Simulation summary

When LiSrGaN₂ in C2/m, #12 is calculated with DFT (r2SCAN), the rms displacement at 298 K (Li, a) is 0.097 Å, the rms displacement at 298 K (Li, b) is 0.106 Å, the rms displacement at 298 K (Li, c) is 0.118 Å, the rms displacement at 298 K (Sr, a) is 0.084 Å, the rms displacement at 298 K (Sr, b) is 0.099 Å and the rms displacement at 298 K (Sr, c) is 0.081 Å.